Sn2Pt2S7Te [Cm], neutral S vacancy (site 5 of 5), 24-atom cell
functional: SCAN
theoretical max. energy gap near EF: 0.393 eV
theoretical energy of the lowest unoccupied state relative to the highest occupied state: 0.393 eV

Nb2GeO6 [Cc]
functional: r2SCANh
theoretical max. energy gap near EF: 2.792 eV
theoretical energy of the lowest unoccupied state relative to the highest occupied state: 2.792 eV

tetragonal Al3NP2 [#115]
functional: MS0
theoretical max. energy gap near EF: 0.858 eV
theoretical energy of the lowest unoccupied state relative to the highest occupied state: 0.858 eV

monoclinic Ga3Al3As5Sb [#6]
functional: GGA-PBEsol
theoretical max. energy gap near EF: 0.284 eV
theoretical energy of the lowest unoccupied state relative to the highest occupied state: 0.284 eV

monoclinic Rb2CdZn2S4 [#12]
functional: vdW-DF
theoretical max. energy gap near EF: 2.156 eV
theoretical energy of the lowest unoccupied state relative to the highest occupied state: 2.156 eV

orthorhombic nickel carbodiimide [#63], V_Ni^{0}, cell size N_atoms = 32
functional: B3LYP
theoretical max. energy gap near EF: 1.414 eV
theoretical energy of the lowest unoccupied state relative to the highest occupied state: 0.000 eV
largest on-site spin moment: 1.577 μB

InGaSe3 [C2/m]
functional: HSE06+D3(BJ)
theoretical max. energy gap near EF: 1.468 eV
theoretical energy of the lowest unoccupied state relative to the highest occupied state: 1.468 eV

monoclinic ordered Hg0.5Zn0.5S0.5Se0.5 [#8]
functional: HSE
theoretical max. energy gap near EF: 0.662 eV
theoretical energy of the lowest unoccupied state relative to the highest occupied state: 0.662 eV

monoclinic ordered Sc0.125In0.125Al0.75N [#12]
functional: HSE
theoretical max. energy gap near EF: 3.211 eV
theoretical energy of the lowest unoccupied state relative to the highest occupied state: 3.211 eV

monoclinic KH3Cu2Se2O10 [#12]
functional: DFT-LDA
theoretical max. energy gap near EF: 1.855 eV
theoretical energy of the lowest unoccupied state relative to the highest occupied state: 0.021 eV

rhombohedral CaBiO3 [#146]
functional: MS1
theoretical max. energy gap near EF: 2.157 eV
theoretical energy of the lowest unoccupied state relative to the highest occupied state: 2.157 eV

cubic aluminum vanadate [#216], Pb_Al, on 1 of 8 sublattice sites
functional: PBEsol+U
theoretical max. energy gap near EF: 2.400 eV
theoretical energy of the lowest unoccupied state relative to the highest occupied state: 0.340 eV